First-principles data

[ωB97X-D3(BJ)] gaseous RuCp(allyl)⁺, doublet, cation of: (allyl)(cyclopentadienyl)ruthenium: min. Ru-C distance (centre to ligand) = 2.087 Å, max. central atom-ligand distance d(Ru-C) = 2.251 Å, Cp-Ru-allyl angle = 139 degrees
[ωB97X-D3(BJ)] gaseous W(NtBu)2(NMe2)2⁻, doublet, anion of: bis(tert-butylimido)bis(dimethylamido)tungsten (BTBMW): zero-point vibrational energy (ZPVE) = 11.289 eV
[DFT-r2SCAN] amorphous InGaZnO_x (In/Ga/Zn molar ratio 1/1/2), Zn atom (bonded to 4 O; 2.77 Å from the defect) at an O vacancy holding one H (charge +1; as H on metal; the missing O was bonded to 2 In and 2 Zn; nearest metals In at 1.9 Å, Zn at 2.5 Å, In at 2.6 Å, Zn at 3.0 Å and Zn at 3.4 Å) (remark: such values missed their lab check; a learned potential made the glass): nuclear quadrupole coupling constant C_Q of ⁶⁷Zn = -32.2 MHz, EFG asymmetry parameter η = 0.63
[PBEsol ΔSCF on r2SCAN+rVV10 geometries] clean Rh(111), O atom (in C6H5CoO; bonded to C, and to Rh of the surface) of the adsorbed product of the step CoCp(CO)2 → Co(C5H5)(CO)* + CO*, coverage 1.01 per nm² (remark: its lab check passed, but had no case like this; the product may have lower forms): O 1s core-level binding energy relative to E_F (calibrated against one experimental peak) = 530.86 eV
[DFT-r2SCAN] GaInO₄Zn (#10), oxygen self-interstitial complexed with a substitutional hafnium impurity at the indium site, with its cations ordered, in its lowest form at each charge (remark: its two charges lie on unlike sites or axes; not checked against measurements): ε(+1/-1) − E_v = 1.42 eV, pressure coefficient of ε(+1/-1) − E_V = -24 meV/GPa, pressure coefficient of the depth of the (+1/-1) charge transition level below the conduction band edge = 44 meV/GPa
[r2SCAN+rVV10] amorphous SiO₂ surface bearing 4.1 OH groups per nm², reaction O-H* + Ru(tmm)(CO)3 → O-Ru(CO)3(tmm·H)* (Ru(tmm)(CO)3 = tricarbonyl(trimethylenemethane)ruthenium) at a full inhibitor layer of methanesulfonic acid (bound by MeSO3H + OH* → CH3SO3* + H2O; 3.4 per nm²), less one molecule per cell,, 1.45 nm² cell (remark: not checked against measurements; one patch of a glass that a learned potential made; the slab has a lower form): reaction energy to the adsorbed products, relative to the separated reactants = -0.14 eV
[transition-state theory on optB88-vdW//r2SCAN+rVV10 (no better than guessing on published processes)] bare Mo(110) versus hydroxylated monoclinic ZrO2(-111), with 4.5 bridging OH per nm², initial uptake of MoCl5 after the inhibitor bis(dimethylamino)dimethylsilane (100 Pa; a layer with a one-molecule gap in each cell wherever it stays), precursor at 10 Pa (remark: r2SCAN+rVV10 missed its lab check on sticking probabilities; first steps on ideal surfaces, not a film's selectivity; this approach missed its lab check on selectivity; uptake on Mo(110) is rough): log10 of the Mo(110)/ZrO₂ uptake rate ratio at 250 °C = 0.0
[r2SCAN+rVV10//rev-vdW-DF2] step in which adsorbed NH₂ and adsorbed O react to give adsorbed NH and adsorbed OH on N/Ti-terminated TiN(100) (remark: not checked against measurements): reaction energy E_rxn, non-interacting separate adsorbates = 0.66 eV
[DFT-PBEsol] O vacancy in a sandwich of amorphous HfO₂ between TiN(001) electrodes, 2.2 Å from the electrode's outer plane at interface 2, at a site bonded to 3 Hf + 1 Ti, 8.6×10¹³ per cm² (remark: one site in one model; the defect moves or rebonds away from this site; not checked against measurements): defect formation energy at the electrode Fermi level, referenced to O₂ molecules = 5.25 eV, reaction energy for O scavenging from this site by the electrode, interstitial incorporation in its interior (negative = exothermic) = 6.80 eV, E_scav(O), this site → pre-existing V_N in the electrode (negative = exothermic) = 0.93 eV, energy to move O from this site to the nearer interface (negative if favorable) = 0.95 eV
[RPBE ΔSCF on r2SCAN+rVV10 geometries] Ru(0001), with a quarter layer of O in hcp hollows (2×2), surface Ru atom (bonded to 9 Ru, and to O and C of the adsorbate; 1.2 Å below the adsorbate-free surface's top heavy atom; one of 2 alike) beside reacted Cr(CO)6 (split into C5CrO5 (on Ru) and CO (on Ru)), coverage 0.99 per nm² (remark: its lab check passed, but had no case like this; other products may be lower): Ru 3d5/2 core-level binding energy relative to E_F (calibrated against one experimental peak) = 279.84 eV, ruthenium 3d5/2 core-electron binding energy shift (ΔCEBE) from the same level in the substrate = -0.16 eV
[transition-state theory with Eckart tunneling on PBE0-D3(BJ)//ωB97X-D3(BJ)] gas-phase reaction Si(CH3)3(NHSi(CH3)3) + cyclo[CH2SiH2CH2SiH2] → Si(CH3)3(CH2SiH2CH2SiH2NHSi(CH3)3), second reactant: a molecular model of a carbosilane ring of two Si; surface modeled: a low-k organosilicate (remark: not checked against measurements): log₁₀ of the rate coefficient in cm³ molecule⁻¹ s⁻¹ at 100 °C in the high-pressure limit = -39.2, log₁₀ of the rate coefficient in cm³ molecule⁻¹ s⁻¹ at 200 °C in the high-pressure limit = -34.5, log₁₀ of the rate coefficient in cm³ molecule⁻¹ s⁻¹ at 300 °C in the high-pressure limit = -31.4, log₁₀ of the rate coefficient in cm³ molecule⁻¹ s⁻¹ at 400 °C in the high-pressure limit = -29.2
[DFT-PBEsol] Si-site Ag in the (112)[11̄0] symmetric tilt GB of MoSi₂ (C11b), 1.22 solute atoms per nm² (remark: not checked against measurements): E_seg at the most stable site vs. the same site type in bulk MoSi₂ (negative if bound) = -0.89 eV
[DFT-r2SCAN] Y–Ga co-doped polar o-phase Hf₀.₅Zr₀.₅O₂ (Pca2_1) with Y on 6.25% and Ga on 6.25% of cation sites, compensated by vacancies on 3.12% of O sites, stress-free, one quasi-random Hf14Zr14Y2Ga2O62 cell (remark: not checked against measurements): a lattice parameter = 5.269 Å, unit-cell parameter b = 5.056 Å, unit-cell edge c = 5.108 Å
[HISS] Al on Si's site with added H near the interface of nitrided SiO2 on the polar faces of 4H-SiC, 3.1 Å into the 4H-SiC from interface 1, the Si face, (0001), of 4H-SiC against nitrided SiO2 (remark: one site in one model; not checked against measurements): passivation energy E_pass vs. H₂ molecules at E_F = E_v + E_g/2 of 4H-SiC (exothermic if negative) = 0.28 eV
[transition-state theory on rev-vdW-DF2//r2SCAN+rVV10 (no better than guessing on published processes)] bare Ru(0001) vs. methylated a-SiO₂ as a SiOCH model (2.8 nm⁻² Si-CH₃, 1.4 nm⁻² OH), initial uptake of RuO4 after the inhibitor C6H6 (100 Pa; a layer with a one-molecule gap in each cell wherever it stays), precursor at 10 Pa (remark: this method missed its lab check on sticking probabilities; first steps on ideal surfaces, not a film's selectivity; one patch of a glass that a learned potential made; the slab may have a lower form; this approach missed its lab check on selectivity; uptake on Ru(0001) may be too high; uptake on SiOCH may be too low): log10 of the Ru(0001)/SiOCH uptake rate ratio at 150 °C = 13.8
[r2SCAN+rVV10] PCl3 adsorbed on Si(100)-(2×1), with one H on each dimer atom, coverage 0.85 per nm², intact (remark: at best metastable, as a reacted form is lower in r2SCAN+rVV10): deformation energy of the substrate = 0.01 eV, adsorbate deformation energy = 0.00 eV, interaction energy between the distorted adsorbate and distorted surface = -0.33 eV, dispersion component of the adsorption energy from the nonlocal correlation functional = -0.24 eV, zero-point energy change upon adsorption (ΔZPE) = 0.01 eV, ω_max of the adsorbate (harmonic) = 495 1/cm
[r2SCAN + transition-state theory with r2SCAN vibrations] Al₃Ir (#194), V_Al-V_Ir divacancy (remark: this method missed its lab check on diffusion in compounds; a lower path may exist; the crystal distorts easily, so it may depend on the cell): log₁₀(D_d / cm² s⁻¹) of the defect itself at 300 °C, perpendicular to the c axis = -30.3
[ωB97M-V//ωB97X-D3(BJ)] gas-phase dissociative ionization e⁻ + MeCH=NH → CH2CHNH + H⁺ + 2 e⁻, parent molecule: ethanimine: minimum energy thermochemically required for the reaction at 0 K = 17.34 eV
[ωB97X-D3(BJ)] TS for gas-phase activation of SiH₄ by Ni(PF₃)₃ via oxidative addition to form NiH(SiH₃)(PF₃)₃, triplet path: magnitude of the imaginary wavenumber = 186 1/cm, total Hirshfeld charge of the reactant 1 fragment = 0.16 e, total spin population on the atoms of the first reactant = 1.59
[r2SCAN ΔSCF] 4H-SiC (P63mc), P on Si's site next to interstitial C, 4H polytype, charge -1, on the Si site with 4 C at 1.89 to 1.90 Å, atom: Si with 5 C at 1.84 to 2.08 Å, 2.1 Å from the defect (remark: such values missed their lab check; the frozen core may make Si's shifts 10 to 20% too large): Si 2p BE shift referenced to the same crystallographic site in the pristine host = -0.65 eV, ΔE_B(Si 2p) relative to the perfect-crystal Si site average = -0.63 eV, initial-state component of the silicon 2p XPS chemical shift, referenced to the same crystallographic site in the defect-free host = -0.58 eV, screening contribution to the Si 2p binding-energy shift with respect to the corresponding site in the pristine crystal = -0.07 eV
[DFT-r2SCAN] HfN (Fm-3m), H trapped at a vacancy of Hf (remark: not checked against measurements): log10 of the vacancy concentration per host atom required to trap 50% of the H at 100 °C = -3.8, log10 of the vacancy concentration per host atom required to trap 50% of the H at 400 °C = -2.6, log10 of the vacancy concentration per host atom required to trap 50% of the H at 800 °C = -2.1
[scalar-relativistic MP2] two-atom system of uncharged Lu and Pt in free space, lowest electronic state found, relative to the separate atoms (remark: not checked against measurements): interatomic potential energy U(r) at r = 0.9 Å = 463.0 eV, interatomic potential energy U(r) at r = 1 Å = 274.1 eV
[DFT-r2SCAN] interstitial oxygen in amorphous indium gallium zinc oxide (In:Ga:Zn = 10:1:1), charge -1, with O bonded to In at 2.13 Å, In at 2.14 Å, In at 2.18 Å (remark: a learned potential made the glass): QTAIM charge of that O atom = -1.18 e
[optB88-vdW//rev-vdW-DF2] the reaction 7/2 [Al(N(CH3)2)3]2(g) + TiF4(g) → Al3Ti(s) + 4 Al(N(CH3)2)2F(g) + 13 CH3NCH2(g) + 13/2 H2(g) (remark: this method missed its lab check, putting depositions too far uphill): electronic reaction energy ΔE_r = 25.24 eV, free energy of reaction, ΔG_r, at 200 °C and a partial pressure of 1 bar for each gas = 8.00 eV, free energy of reaction, ΔG_r, at 300 °C and a partial pressure of 1 bar for each gas = 4.93 eV, free energy of reaction, ΔG_r, at 400 °C and a partial pressure of 1 bar for each gas = 1.85 eV